DFT results

[r2SCAN+U] FeAlTiO5 (space group Cmc21): flatness of the Wulff construction = 1.033, area fraction of the dominant facet family in the Wulff shape = 45 %, Wulff-shape surface energy Σγ_hkl A_hkl/ΣA_hkl = 1.05 J/m^2, sphericity of the equilibrium crystal shape = 0.87
[r2SCAN+rVV10] Cd3Te2Se (space group Imm2, No. 44): flatness of the Wulff construction = 1.07
[r2SCAN] Hf3SnO8 (space group P2, No. 3): flatness of the Wulff construction = 1.1, area fraction of the dominant facet family in the Wulff shape = 30 %, sphericity of the equilibrium crystal shape = 0.934
[r2SCAN] Ba3ZnO4 (space group Pnma, No. 62): flatness of the Wulff construction = 1.026, Wulff shape elongation = 1.11, sphericity of the equilibrium crystal shape = 0.92, formation energy E_f of 5 nm NPs = -2.367 eV atom⁻¹